Simulation summary

Compound, System, Method, Remark, Result
amorphous form of Ga2O3, "O atom (of a hydroxyl; neighbours Ga at 1.82 Å (which has 4 O), Ga at 2.04 Å (4 O); H at 0.979 Å; 0.98 Å from the defect) at interstitial H (charge -1; as a hydroxyl; nearest metals Ga at 2.4 Å, Ga at 2.6 Å, Ga at 3.0 Å, Ga at 3.4 Å and Ga at 3.4 Å)", r²SCAN, "not checked against measurements; a learned potential made the glass; metals trap two of the electrons; includes a lasting rearrangement of the glass; without the cell's charged background, about 0.2 eV higher per unit of positive charge; with the core hole its sign may differ", "initial-state chemical shift of the O 1s binding energy from its mean in the defect-free film 0.50 eV; initial-state contribution to the O 1s binding energy shift, referenced to the same atom with no defect present 0.04 eV"
reaction Rh(EtCp)(cod)(g) + 30 HCOOH(g) → Rh(s) + 45 CO(g) + 51/2 H2(g) + 15 H2O(g), "cod: 1,5-cyclooctadiene", r²SCAN+rVV10//rev-vdW-DF2, "this method missed its lab check, putting depositions too far uphill", reaction energy (electronic) 53.71 eV; Gibbs free energy of reaction at 200 °C and 1 bar partial pressure of each gas 8.84 eV; Gibbs free energy of reaction at 300 °C and 1 bar partial pressure of each gas 1.11 eV; Gibbs free energy of reaction at 400 °C and 1 bar partial pressure of each gas -6.64 eV
gas-phase ligand exchange TaH3Cp2 + AlCl3 → TaH2Cp2Cl + AlHCl2, -, ωB97X-D3(BJ), -, "singlet TS entropy relative to isolated reactants (T = 298 K, p = 1 bar) -175.7 J/(mol K); ΔZPVE from the separated reactants to the singlet TS 5.3 kJ/mol"
gas-phase conversion of WF3I3 to WF2I4 via protonolysis by HI with release of HF, -, ωB97X-D3(BJ), -, interatomic distance R(W-I) of the newly created bond in the first product 2.61 angstrom; W–I Mayer bond order in the first product (new bond) 1.09; charge on W in the first product from Hirshfeld population analysis 0.47 e; length of the newly formed H–F bond in the second product 0.93 angstrom; Mayer bond order of the new H-F bond in the second product 0.97